Simulation summary

BN (F-43m), Hf on B's site, charge +1; r2SCAN; on-site force constant of Hf (in any direction): 46.7 eV/Å²